Calculated properties

DSH gives Ca2ZrPbO6 [R3] a computed bandgap of 5.13 eV. r2SCAN gives Sr2Cu2In2Se5S [Cm] an atomic volume of 23.5 Å^3/atom. PET-MAD-S 1.6 (machine-learned potential) predicts that Ti7AgC8 [P4/mmm] (distant dopant pair) has a binding energy Eb of the defect pair (negative for attraction) of -0.430 eV. PBEsol gives the point defect Mn_Fe (site 1 of 4) in ScTi3Fe8 [R3m] (1/24 substitution) (remark: doubtful) a N(E) within ~0.4 eV of EF of 1.075 states/eV per atom, a spin polarization near the Fermi level of -9.24 %, a net spin magnetisation per cell of 29.69 Bohr magnetons and a maximum local spin moment of 1.634 Bohr magnetons. MACE-MPA-0+D3(BJ) (machine-learned potential) predicts that Mo5Se9Te [Cm] has an arithmetic mean of the Voigt and Reuss shear moduli of 30.94 GPa, an isotropic Young's modulus in the Voigt–Reuss–Hill (VRH) scheme of 77.95 GPa and a ν_VRH of 0.260. r2SCAN gives the point defect Cr_Mo (site 1 of 3) in TaW3Mo3N7 [Cm] (1/9 substitution) a unit-cell parameter a of 7.549 angstrom, a unit cell dimension b of 2.872 angstrom, a c of 13.17 angstrom, an average distance from the dopant site to its 6 nearest neighbors of 2.214 angstrom and a relative change in mean atomic volume of -0.355 %. optB88-vdW predicts that Ti3Ir2Ge3(10-10) surface [P-62m] (18.3 Å thick film) has a computed bandgap of 0.00 eV. r2SCAN gives the point defect Al_Ti^0 (site 1 of 2) in Ti2AlC [R3m] (64-atom simulation cell) an average nearest-neighbor outward relaxation at the defect site of 0.018 angstrom and a maximum displacement of a host atom from its unrelaxed position of 0.030 angstrom. LDA gives a film with its surfaces parallel to the (100) planes of Ca2Pd2Bi (around 8 Å in thickness, indices relative to the ordered structure's axes, outermost Ca exchanged for Ba) (remark: doubtful) a N(E) within ~0.2 eV of EF of 0.412 states/eV per atom. PET-MAD-S 1.6 (machine-learned potential) predicts that Li2TeF6 [P-31m] has a bulk elastic modulus of 59 GPa. PBEsol gives Sc2Ge2Te5 [Cm] an atomic volume of 27.8 Å^3/atom. r2SCAN gives TaWNb2Si4P4 [I4mm] a N(E) within ~0.4 eV of EF of 0.215 states/eV per atom and a mixing energy relative to TaNbSi2P2 and WNbSi2P2 in the P4mm structure of -7.029 meV/atom.